First-principles data

RPBE//rev-vdW-DF2 gives the reaction SiO* → O* + Si* on Ir(111) (remark: not checked against measurements) a surface reaction energy ΔE, each adsorbate in its own cell of 0.84 eV.

r²SCAN predicts that Hg<sub>Ga</sub> in InGaZnO<sub>4</sub> (IGZO) (P2/m, No. 10) (Ga/Zn row ordering, q = -1) (remark: such values missed their lab check, which had only other elements) has a ΔE<sub>B</sub>(Ga 2p) w.r.t. perfect bulk (initial-state approx., 1 atom, 3.2 Å from defect center) of -0.61 eV, an initial-state contribution to the Zn 2p XPS binding-energy shift from the pristine crystal, averaged over 2 atoms 3.2 Å from the defect centre of -0.56 eV, a ΔE<sub>B</sub>(Zn 2p) w.r.t. perfect bulk (initial-state approx., 1 atom, 3.3 Å from defect center) of -0.38 eV, an initial-state contribution to the Zn 2p XPS binding-energy shift from the pristine crystal, averaged over 3 atoms 3.4 Å from the defect centre of -0.41 eV, an initial-state contribution to the Ga 2p XPS binding-energy shift from the pristine crystal, averaged over 2 atoms 3.4 Å from the defect centre of -0.46 eV and a ΔE<sub>B</sub>(In 3d) w.r.t. perfect bulk (initial-state approx., 1 atom, 3.7 Å from defect center) of -0.29 eV.

r2SCAN-D4//ωB97X-D3(BJ) gives the gas-phase dissociative electron attachment e⁻ + AlCl2(NMe3) → AlCl2⁻ + NMe3 (remark: not checked against measurements) a 0 K thermochemical threshold energy of -0.67 eV.

PBE0-D3(BJ) gives gaseous IrI4 a shortest center-to-ligand Ir-I distance of 2.498 Å, a longest Ir–I distance from central atom to ligand of 2.526 Å, an intrinsic atomic orbital (IAO) charge of the central Ir atom of 0.45 e and a QTAIM charge on the central Ir of 0.23 e.

transition-state theory on RPBE with r2SCAN+rVV10's prefactor gives a single Cu adatom on O-covered Ru(0001) (θ_O = 0.25 ML) (remark: not checked against measurements; the added element's arrangement is assumed) a site-to-site jump frequency per path along the easiest direction at 25 °C of 2.6e+07 s⁻¹, a site-to-site jump frequency per path along the easiest direction at 100 °C of 2.5e+08 s⁻¹, a site-to-site jump frequency per path along the easiest direction at 250 °C of 3.4e+09 s⁻¹ and a site-to-site jump frequency per path along the easiest direction at 400 °C of 1.4e+10 s⁻¹.

rev-vdW-DF2 predicts that loss of one F atom from adsorbed AlHF to the surface, forming AlH* and F*, on Al-terminated RuAl(100) (remark: this method missed its lab check) has an E<sub>TS</sub> − E<sub>IS</sub>, with the adsorbed reactant as initial state of 0.58 eV.

r2SCAN+rVV10 predicts that the reaction Al* + 3 F* + SiBr4(g) → Al vacancy + AlF2Br(g) + SiFBr3(g) at a top Al atom (originally bonded to 3 O and 3 F) on F-terminated α-Al<sub>2</sub>O<sub>3</sub>(0001) (15.3 F/nm²) (A = 1.37 nm² per surface cell) (remark: this method missed its lab check on which materials etch) has an overall reaction energy per removed atom of 4.52 eV.

LAK on r2SCAN geometries predicts that an In atom (bonded to 5 O; 3.16 Å from the defect) at an O vacancy (charge 0; the missing O was bonded to 1 In, 1 Ga and 1 Zn; nearest metals Ga at 1.5 Å, Zn at 1.6 Å, In at 2.1 Å, In at 3.2 Å and In at 3.4 Å) in amorphous In-Ga-Zn-O (In:Ga:Zn = 4:2:3) (remark: such values missed their lab check, which had only other elements; a learned potential made the glass; the sign means little, as η is near 1) has a nuclear quadrupole interaction constant C_Q(¹¹⁵In) of 200 MHz.

r2SCAN+rVV10 gives GeCl<sub>4</sub> adsorption on OH- and H-covered Si(100)-2×1, one OH and one H per dimer, all OH on the same side of the row (0.85 intact molecules per nm²) (remark: the clean slab may have lower forms; at best metastable, as a reacted form is lower in r2SCAN+rVV10) a deformation energy of the surface of 0.01 eV, a distortion energy of the adsorbate, E<sub>dist</sub>,ads of 0.01 eV, an interaction energy (E<sub>int</sub>) of the distorted fragments, adsorbate and surface of -0.41 eV, a nonlocal correlation contribution to the adsorption energy (dispersion) of -0.25 eV, a zero-point energy change upon adsorption (ΔZPE) of 0.01 eV and a highest harmonic wavenumber of the adsorbate of 455 cm-1.

r2SCAN+rVV10//rev-vdW-DF2 gives loss of one H atom from adsorbed CCHC to the surface, forming CCC* and H*, on Al-terminated Al<sub>3</sub>Ti(110) (remark: the same calculation in rev-vdW-DF2 missed its lab check) an E<sub>TS</sub> − E<sub>IS</sub>, with the adsorbed reactant as initial state of 1.52 eV.

RPBE//rev-vdW-DF2 gives the Mo<sub>2</sub>N(001) slab (β phase, Mo/N termination) with Mo(HCl)N adsorbed (remark: the same calculation in rev-vdW-DF2 missed its lab check; some starts fell apart, so it may be short-lived) an E<sub>form</sub> using solid Mo and HCl, NH<sub>3</sub> and H<sub>2</sub> gases as references of 1.45 eV.

RPBE on rescaled r2SCAN geometries predicts that a free-standing [001] NW (diameter 0.79 nm) of TiSi<sub>2</sub> (titanium disilicide) (Fddd, No. 70) (a shortest and c longest, Ti<sub>10</sub>Si<sub>20</sub> per period, 30 atoms in total) (remark: not checked against measurements; partly reconstructed from the ideal cut) has an energy per atom relative to the bulk crystal at 0 K of 0.758 eV per atom and a surface excess energy based on nominal area at 0 K of 1.68 J m⁻².

r2SCAN+rVV10 gives SiH2(NMe2)2 adsorbed on TiN(111), with a full layer of NH in the places of the next N (coverage 1.08 per nm², intact) (remark: an idealized termination) a q<sub>ads</sub> (Bader, net) of 0.01 e and a work function change upon adsorption of -0.04 eV.

transition-state theory on optB88-vdW//r2SCAN+rVV10 gives (tert-butyl)(dimethylamino)dimethylsilane adsorbed on amorphous HfO<sub>2</sub> surface bearing 6.7 OH groups per nm² (slab cell with a surface area of 1.19 nm²) (remark: not checked against measurements; one patch of a glass that a learned potential made) a molecular desorption activation energy from the local Arrhenius slope at 250 °C of 1.15 eV, a log10 k<sub>des</sub> (k<sub>des</sub> in s⁻¹) for desorption of the intact molecule at 150 °C of 5.5, a log10 k<sub>des</sub> (k<sub>des</sub> in s⁻¹) for desorption of the intact molecule at 250 °C of 8.2, a log10 k<sub>des</sub> (k<sub>des</sub> in s⁻¹) for desorption of the intact molecule at 350 °C of 10.0 and a log10 k<sub>des</sub> (k<sub>des</sub> in s⁻¹) for desorption of the intact molecule at 450 °C of 11.2.

r2SCAN with semicore states predicts that a Ga atom (bonded to 4 O at 1.83 to 1.88 Å) (the lower in coupling of 2 such) in amorphous In-Ga-Zn oxide (In:Ga:Zn = 1:2:1) (defect-free, quenched sample 2) (remark: such values missed their lab check; a learned potential made the glass) has a ⁷¹Ga quadrupolar coupling constant C_Q of 7.9 MHz.

RPBE predicts that He migration by the interstitial mechanism in hcp Co (P63/mmc) (path: the lowest for long-range travel) (remark: a rival form or path lies close; this method missed its lab check) has an E<sub>m</sub>(ΔV/V<sub>0</sub> = -1.5%, hydrostatic strain) of 0.168 eV, an E<sub>m</sub>(ΔV/V<sub>0</sub> = +1.5%, hydrostatic strain) of 0.146 eV, a diffusion barrier at -2% equibiaxial strain in the (001) plane of 0.081 eV, a diffusion barrier at +2% equibiaxial strain in the (001) plane of 0.217 eV, a diffusion barrier for the most favourable orientation under uniaxial [100] loading, strain -1% of 0.139 eV and a diffusion barrier for the most favourable orientation under uniaxial [100] loading, strain +1% of 0.154 eV.